First-principles data

1. ordered CdSn₀.₅Si₀.₅P₂ (I4̄): SevenNet-l3i5 (machine-learned potential) (remark: without LO-TO splitting) highest-frequency Γ mode without LO–TO splitting 424 cm-1
2. SnIrS₄ (P2/m): rVV10 (remark: without LO-TO splitting) highest-frequency Γ mode without LO–TO splitting 336 cm-1
3. Sn₃S₅Se (P31m): rVV10 (remark: without LO-TO splitting) highest-frequency Γ mode without LO–TO splitting 303 cm-1
4. HgTeCl (P1̄): rVV10 (remark: without LO-TO splitting) highest-frequency Γ mode without LO–TO splitting 199 cm-1
5. ordered Sr₀.₅Ca₂.₅Zn₂ (P4/mmm): PET-OMat-S (machine-learned potential) (remark: without LO-TO splitting) highest-frequency Γ mode without LO–TO splitting 167 cm-1
6. Sn₃AuSb (P2₁/c): DFT (PBEsol) (remark: without LO-TO splitting) highest-frequency Γ mode without LO–TO splitting 157 cm-1
7. Cd₂MgSSe₂ (Cmc2₁): MACE-MPA-0 (machine-learned potential) (remark: without LO-TO splitting) highest-frequency Γ mode without LO–TO splitting 312 cm-1
8. BaTlAs (P3m1): DFT (PBEsol) (remark: without LO-TO splitting) highest-frequency Γ mode without LO–TO splitting 142 cm-1
9. FeCo4Pt (P6/mmm): DFT (PBEsol) (remark: without LO-TO splitting) highest-frequency Γ mode without LO–TO splitting 305 cm-1
10. InCu₄Pd₇ (P1̄): DFT (PBEsol) (remark: without LO-TO splitting) highest-frequency Γ mode without LO–TO splitting 244 cm-1
11. AgBS₂ (P2₁): DFT-LDA (remark: without LO-TO splitting) highest-frequency Γ mode without LO–TO splitting 897 cm-1
12. CuPdSrGe₂ (I4̄m2): PET-OMAD-S (machine-learned potential) (remark: without LO-TO splitting) highest-frequency Γ mode without LO–TO splitting 214 cm-1